orthorhombic Bi1 In4 P1 Sb2 [Amm2, #38] by PET-MAD-S 1.6 (machine-learned potential) → lowest optical phonon at the zone centre (negative if imaginary) 25.04 cm⁻¹
Au2SiS3 [Cmc21] by HSE06+D3 → lowest optical phonon at the zone centre (negative if imaginary) 35.39 cm⁻¹